DFT results

crystal; space group; system; functional; result
SnSe; -; sheet; revPBE; orientationally averaged effective hole mass (harmonic average) 0.216 m_e
MgCd2ZnTe4; Cm; -; GLLB-SC; orientationally averaged effective hole mass (harmonic average) 0.276 m_e
ordered Zr0.8Hf0.2O2; R-3m; (0001)-plane biaxial strain: +2%; PBEsol; "orientationally averaged effective hole mass (harmonic average) 0.694 m_e; strain energy 7.747 meV/atom; avg. in-plane stress (+ = tension) 5.667 GPa"
lead tin titanium oxide (Pb2SnTiO6); R3m; -0.8% [0001] uniaxial strain; LDA; orientationally averaged effective hole mass (harmonic average) 0.827 m_e